Calculated properties

[TM] Ruddlesden-Popper Ba2SnO4 (space group I4/mmm), +1.6% biaxial strain in the (001) plane, other dimensions held: strain energy Es = 5.712 meV atom⁻¹, average in-plane stress (σxx + σyy)/2 (tensile > 0) = 3.694 GPa